PET-OMat-S (machine-learned potential) predicts that ZrPt3Si2 in P6/mmm has a Hill-averaged shear modulus GH of 41.98 GPa, a Hill-averaged Young's modulus of 117.1 GPa, a c11 of 241.3 GPa, a c12 of 148.0 GPa, a c13 of 147.1 GPa and a c33 of 324.4 GPa. HSE06 predicts that SrZn2F6 in C2/m has a calculated band gap Eg of 6.9 eV. HSE06 gives NiPt2Cu in Pmmm a lowest Γ-point phonon frequency excluding acoustic modes (imaginary reported as negative) of -84.92 cm-1. HSE06 predicts that WRu3Cu2 in P4/mmm has a N(E) within ~0.2 eV of EF of 1.039 states/eV per atom.